InBi (indium bismuthide) (P4/nmm); r2SCAN+rVV10; volume-normalized absorption cross section of a small nanosphere in water (400–700 nm): 12 μm²/μm³; volume-normalized absorption cross section of a small nanosphere in water (700–1350 nm): 2.5 μm²/μm³